DFT results

crystal & space group & theory & elastic Debye temperature [K] \\
\hline
Nb2MoNi & P4/mmm & GGA-PBEsol & 353.3 \\
tetragonal CsAuH$_{3}$ & #139 & GGA-PBEsol & 143.6 \\